- Y2Pd2O7 in Fd-3m: r2SCAN + spin-orbit coupling hole-band spin splitting 0.00 meV, k-linear spin-splitting coefficient of the valence band 0.00 eV Å, spin splitting Δ_CB 0.00 meV, conduction-band spin-splitting coefficient α 0.00 eV Å